Calculated properties

SnSi<sub>3</sub> (No. 42) by DFT (PBEsol) (remark: doubtful: it includes the strain energy of another functional's geometry) → energy of mixing from Si and Sn in the I4/mmm structure 87.61 meV/atom